Formula  Case  Theory  Remark  +1/-1 trap level above the GaAs valence band edge [eV]
As vacancy with 2 added F near the interface of Al2O3 on Ga-terminated GaAs(001)  1.7 Å into the GaAs from interface 1, the upper cation-terminated (001) face of GaAs against Al2O3  HISS  one site in one model; the same calculation in HSE06 missed its lab check  1.12